Calculations on a freestanding WSe2 monolayer with adsorbed HF (intact molecule, surface coverage 0.66 nm^-2) with r²SCAN+rVV10 yield a shortest hydrogen bond (F-H···Se, from the adsorbate's H to the acceptor) of 2.42 Å and a largest change in F-H bond length on adsorption of 0.009 Å.
With r²SCAN+rVV10, we obtain for aniline adsorbed on α-cristobalite SiO2(101) with 2.4 OSiMe3 and 2.4 OH per nm² (intact molecule, surface coverage 0.61 nm^-2) (remark: distant slab atoms move, so it may depend on the cell's size; one of several forms of this termination) a shortest hydrogen bond (O-H···N, from the surface's H to the acceptor) of 1.85 Å and a largest change in C-N bond length on adsorption of 0.019 Å.
Calculations on SiMe2(NMe2)2 adsorbed on hydroxylated rutile SnO2(110), with 4.7 terminal OH and 4.7 bridging OH per nm² (intact molecule, surface coverage 0.78 nm^-2) with r²SCAN+rVV10 yield a shortest hydrogen bond (O-H···N, from the surface's H to the acceptor) of 1.79 Å, a largest change in Si-N bond length on adsorption of 0.029 Å, a largest change in C-N bond length on adsorption of 0.021 Å and a largest change in Si-C bond length on adsorption of -0.014 Å.
Calculations on Ti(OiPr)4 adsorbed on 4H-SiC(0001), with one OH on each top Si atom (intact molecule, surface coverage 0.56 nm^-2) with r²SCAN+rVV10 (remark: an idealized termination) yield a shortest hydrogen bond (O-H···O, from the surface's H to the acceptor) of 1.82 Å, a largest change in Ti-O bond length on adsorption of -0.033 Å and a largest change in C-O bond length on adsorption of 0.013 Å.
With r²SCAN+rVV10, we obtain for HCl adsorbed on Ge(100)-(2×1), with one OH and one H on each dimer, and every OH on the same side of the row (coverage 0.78 per nm², intact) (remark: at best metastable, as a reacted form is lower in r2SCAN+rVV10) a shortest hydrogen bond (Cl-H···O, from the adsorbate's H to the acceptor) of 1.51 Å and a largest change in Cl-H bond length on adsorption of 0.090 Å.
Calculations on H2O2 adsorbed on TiN(111) with a full monolayer of NH at the next N lattice sites (intact molecule, surface coverage 1.08 nm^-2) with r²SCAN+rVV10 (remark: an idealized termination; at best metastable, as a reacted form is lower in r2SCAN+rVV10) yield a shortest hydrogen bond (O-H···N, from the adsorbate's H to the acceptor) of 2.04 Å, a largest change in O-H bond length on adsorption of 0.019 Å and a largest change in O-O bond length on adsorption of 0.002 Å.
With r²SCAN+rVV10, we obtain for EtOH adsorbed on Si(100)-(2×1), with one NH2 and one H on each dimer, and every NH2 on the same side of the row (intact molecule, surface coverage 0.85 nm^-2) a shortest hydrogen bond (O-H···N, from the adsorbate's H to the acceptor) of 1.82 Å and a largest change in O-H bond length on adsorption of 0.027 Å.
With r²SCAN+rVV10, we obtain for the HCl adsorption complex on OH-covered amorphous Al2O3, with 7.2 OH groups/nm² (intact molecule, surface coverage 0.90 nm^-2) (remark: one small patch, and a learned potential made the glass; the surface is metastable, as it has a lower form; at best metastable, as a reacted form is lower in r2SCAN+rVV10) a shortest hydrogen bond (Cl-H···O, from the adsorbate's H to the acceptor) of 1.75 Å and a largest change in Cl-H bond length on adsorption of 0.044 Å.
With r²SCAN+rVV10, we obtain for SiMe3Cl adsorbed on hydroxylated hexagonal La2O3(0001), with 10.0 OH per nm² (intact molecule, surface coverage 0.83 nm^-2) (remark: one of several forms of this termination; the surface is metastable, as it has a lower form; at best metastable, as a reacted form is lower in r2SCAN+rVV10) a shortest hydrogen bond (O-H···Cl, from the surface's H to the acceptor) of 2.46 Å and a largest change in Si-Cl bond length on adsorption of 0.029 Å.
Calculations on F* on GaN(10-10) (1 NH2 per top-layer Ga, 1 H per top-layer N) (adsorbate density 1.01 nm^-2) with r²SCAN+rVV10 (remark: at best metastable, as a reacted form is lower in r2SCAN+rVV10) yield a shortest hydrogen bond (N-H···F, from the surface's H to the acceptor) of 1.68 Å.
Calculations on MeOH adsorbed on hydroxylated anatase TiO2(001), with 4.7 terminal OH per nm² (intact molecule, surface coverage 0.78 nm^-2) with r²SCAN+rVV10 (remark: the real surface's reconstruction is left out) yield a shortest hydrogen bond (O-H···O, from the surface's H to the acceptor) of 1.51 Å, a largest change in O-H bond length on adsorption of 0.022 Å, a largest change in C-O bond length on adsorption of 0.011 Å and a largest change in C-H bond length on adsorption of -0.004 Å.
Calculations on SiH2(NHtBu)2 adsorbed on amorphous Si3N4 with 4.3 NH2 and 4.3 NH per nm² (intact molecule, surface coverage 0.43 nm^-2) with r²SCAN+rVV10 (remark: one small patch, and a learned potential made the glass; the surface is metastable, as it has a lower form) yield a shortest hydrogen bond (N-H···N, from the adsorbate's H to the acceptor) of 2.28 Å and a largest change in Si-N bond length on adsorption of 0.011 Å.
Calculations on HfCp(NMe2)3 adsorbed on hydroxylated wurtzite ZnO(10-10), with 3.0 terminal OH, 3.0 bridging OH and 3.0 H2O per nm² (intact molecule, surface coverage 0.75 nm^-2) with r²SCAN+rVV10 (remark: at best metastable, as a reacted form is lower in r2SCAN+rVV10) yield a shortest hydrogen bond (O-H···N, from the surface's H to the acceptor) of 1.98 Å, a largest change in Hf-N bond length on adsorption of 0.065 Å, a largest change in Hf-C bond length on adsorption of -0.018 Å and a largest change in C-N bond length on adsorption of 0.014 Å.